Calculated properties

SCAN predicts that the point defect Co<sub>Si</sub><sup>0</sup> in tetragonal CaCo<sub>2</sub>SiP [I4mm, no. 107] (periodic cell with 25 atoms) has a density of states N(E) averaged over approximately E<sub>F</sub> ± 0.4 eV of 0.564 states/eV per atom. vdW-DF-cx predicts that the point defect Mo<sub>Ti</sub> in monoclinic Zr<sub>2</sub>TiGa<sub>2</sub> [C2/m, no. 12] (1 out of 7) has a density of states N(E) averaged over approximately E<sub>F</sub> ± 0.4 eV of 0.942 states/eV per atom. HSE06 hybrid DFT gives the point defect V<sub>Cd</sub><sup>0</sup> in tetragonal Cd<sub>2</sub>OTe [I-42d, no. 122] (periodic cell with 32 atoms) a density of states N(E) averaged over approximately E<sub>F</sub> ± 0.4 eV of 0.029 states/eV per atom. MS1 gives the triclinic ZnVO<sub>3</sub> (0 0 1) surface [P-1, no. 2] (film thickness 19.9 Å) a magnetization M of 0.20 μ_B/atom. DFT (PBEsol) predicts that the tetragonal Ta<sub>4</sub>CoAl (1 1 0) surface [P4/mcc, no. 124] (film thickness 8.8 Å) has a vacuum work function of 3.99 eV. r2SCAN meta-GGA gives the trigonal PdNi<sub>2</sub>InSb (11-20) surface [P3m1, no. 156] (film thickness 8.4 Å) a vacuum work function of 4.65 eV. DFT (PBEsol) predicts that the (010) surface of NbCrTe5 [P21/m] (9.6 Å film) has a magnetization M of 0.38 μ_B/atom. HSE06 hybrid DFT predicts that orthorhombic Ba<sub>5</sub>Ag<sub>3</sub> [Fmmm, no. 69] has a density of states N(E) averaged over approximately E<sub>F</sub> ± 0.4 eV of 0.792 states/eV per atom. r2SCAN meta-GGA gives the (100) surface of AuCu5 [Cmmm] (7.3 Å film) a surface energy σ of 1.61 J m⁻². DFT (PBEsol) gives rhombohedral Cs<sub>2</sub>K<sub>2</sub>CdP<sub>2</sub> [R-3m, no. 166] a mean atomic volume of 39.3 A^3/atom. GAM predicts that orthorhombic ordered CdSe<sub>0.5</sub>S<sub>0.5</sub> [Cmmm, no. 65] has a mean atomic volume of 30.6 A^3/atom. vdW-DF-C09 gives the hexagonal AuZn<sub>5</sub> (10-10) surface [P-62m, no. 189] (film thickness 4.1 Å) (remark: doubtful: it includes the strain energy of another functional's geometry) a surface energy σ of 1.78 J m⁻². r2SCAN+SOC gives the point defect V<sub>Si</sub><sup>0</sup> (next to 2 C) in monoclinic GeSiC [Cm, no. 8] (36-atom supercell, elemental reference states) (remark: doubtful: it includes the strain energy of another functional's geometry) a ΔE<sub>f</sub> of 2.53 eV. DFT (PBEsol) gives a (110) film of RuIr8 (about 12 Å thick ({100} on the underlying cubic axes)) a vacuum work function of 5.61 eV. BEEF-vdW predicts that the tetragonal ordered In<sub>0.8</sub>Al<sub>0.2</sub>Sb (1 0 0) surface [I-4m2, no. 119] (film thickness 9.1 Å) has a valence band maximum below the vacuum level of 4.81 eV. DFT (PBEsol) gives a (0001) film of CaY<sub>3</sub> (~11 Å slab cut parallel to {0001} of the hexagonal parent structure, with La occupying the outermost Ca sites) a mean nearest-neighbour (NN) spacing of 3.459 angstrom, a thickness excluding van der Waals radii of 8.549 angstrom and a d<sub>NN</sub> between a substituted site and the rest of the film of 3.410 angstrom.